First-principles data

With rev-vdW-DF2, we obtain for dimercury dichloride [#139] ((100) biaxial strain, ε = +1%) a CBM effective mass of 0.63 m_e.
Calculations on HgZnSSe [#156] with HSE yield a calculated lowest direct bandgap of 0.829 eV.
Calculations on La2BiFeO6 [P-6m2] with GGA-PBE yield a formation enthalpy of -2.32 eV atom⁻¹.
With PET-OMAD-S (machine-learned potential), we obtain for NbW [I41/amd] a total-energy difference E − E(ordered Cmmm) of 0.141 meV/atom.
With GGA-PBE, we obtain for InAl3C3 [#187] a DOS within ~0.2 eV of E_F of 0.268 states/eV per atom.
With GGA-PBE, we obtain for magnesium dichloride [#136] (+2% equibiaxial strain in (001), other strain components zero) (remark: without LO-TO splitting) a highest-frequency Γ mode without LO–TO splitting of 307 cm^-1.
With r²SCAN, we obtain for perovskite YGaO3 [Pnma] a formation enthalpy of -3.05 eV atom⁻¹.
With GGA-PBE, we obtain for Cu3Ag3Sn2 [#99] (under an applied pressure of 10 GPa) a cell parameter a of 3.250 Å, a unit-cell edge length c of 12.01 Å, a calculated density of 9.839 g/cc and a mean NN distance of 2.706 Å.
Calculations on ScZnTlC2 [#115] (under an applied pressure of 10 GPa) with RPBE yield a calculated energy gap of 0.00 eV.
With B3LYP, we obtain for Pb2SnTiO6 [#44] a calculated lowest direct bandgap of 4.439 eV.
Calculations on Sn4Se3S5 [#8] with PET-OMAD-S+D3(BJ) (machine-learned potential) yield a frequency of the lowest Γ-point optical mode (negative values denote imaginary frequencies) of 65.67 cm^-1.
Calculations on Zn4SSeTe2 [Pm] with SevenNet-0 (machine-learned potential) yield a frequency of the lowest Γ-point optical mode (negative values denote imaginary frequencies) of 36.69 cm^-1.
With SevenNet-0 (machine-learned potential), we obtain for CrNbS2O10 [#75] (remark: without LO-TO splitting) a highest-frequency Γ mode without LO–TO splitting of 1120 cm^-1.
Calculations on zirconium orthosilicate [#166] (under an applied pressure of 2 GPa) with HSE06@PBE yield a calculated energy gap of 5.41 eV. Experimentally, ZrSiO4 (amorphous) at ambient pressure has a band gap of 6.0 eV.
Calculations on copper(I) gallium oxide [#156] with SevenNet-l3i5 (machine-learned potential) yield a frequency of the lowest Γ-point optical mode (negative values denote imaginary frequencies) of 54.33 cm^-1.
Calculations on HgZnSeTe [#156] with Stillinger-Weber (force field) yield an elastic tensor component C44 of 20.05 GPa, a Poisson's ratio (Hill) of 0.346, a polycrystalline longitudinal sound velocity of 3.380 km s⁻¹, a shear sound speed (polycrystalline) of 1.642 km s⁻¹ and a Debye temperature derived from elastic moduli of 181.5 K.
With GGA-PBE, we obtain for Ca2MgZn3O6 [#146] (-3% equibiaxial strain in (0001), other strain components zero) a m_h* (harmonic average over directions) of 2.108 m_e, a strain energy of 18.27 meV/atom and a half-trace of the in-plane stress tensor (compression negative) of -7.164 GPa.
Calculations on ScBN2 [#123] with rSCAN (remark: doubtful) yield a DOS within ~0.2 eV of E_F of 0.158 states/eV per atom.
Calculations on hexagonal trisodium bismuthide [#194] with GGA-PBEsol yield a V/N of 30.4 Å^3/atom.
With GGA-PBE, we obtain for Mg2SSe [#115] ((001) biaxial strain, ε = -1%) a calculated energy gap of 2.52 eV.
With DFT-LDA, we obtain for thiospinel CuTi2S4 [Fd-3m] a calculated energy gap of 0.00 eV. Measurements on it find a band gap of 0 eV (spinel, metallic, no gap).
With GGA-PBEsol, we obtain for magnesium germanium nitride [#156] ((0001) biaxial strain, ε = -1.5%) a frequency of the lowest Γ-point optical mode (negative values denote imaginary frequencies) of 146.9 cm^-1.
With PBEsol+D3(BJ), we obtain for Li2AuGa [F-43m] a DOS within ~0.2 eV of E_F of 0.282 states/eV per atom and an average electron speed at the Fermi level of 10.70 10⁵ m/s.
Calculations on HfSSe [#12] with r2SCAN+rVV10 yield a V/N of 23.9 Å^3/atom.
With DFT-LDA, we obtain for a two-dimensional (2D) nanosheet of H2FeO2 (strained +1% along both in-plane axes) a largest local spin magnetic moment μ_spin of 3.586 μ_B.
Calculations on NbFeCo3Cu3 [#115] (uniaxially strained by -3.6% along [001], zero transverse strain) with GGA-PBEsol yield a net magnetization of 0.56 μB per atom.
Calculations on CuAu-type NaBi (under an applied pressure of 1 GPa) with GGA-PBEsol yield a DOS within ~0.2 eV of E_F of 0.348 states/eV per atom and an average electron speed at the Fermi level of 10.92 10⁵ m/s.
With PET-OMat-S (machine-learned potential), we obtain for TaVC2 [P4/mmm] (remark: without LO-TO splitting) a highest-frequency Γ mode without LO–TO splitting of 674 cm^-1.
Calculations on PtCoNi6 [#123] with MACE-MPA-0 (machine-learned potential) yield a formation enthalpy of -0.03 eV atom⁻¹.
With rev-vdW-DF2, we obtain for FeI2 [P-3m1] (-4.5% biaxial strain in the (0001) plane) a net magnetization of 0.00 μB per atom.
Calculations on Sn4As3 [#166] with GGA-PBEsol (remark: doubtful) yield a DOS within ~0.2 eV of E_F of 0.351 states/eV per atom.
With PBE+D3(BJ), we obtain for HfVSe4 [#12] a V/N of 21.7 Å^3/atom.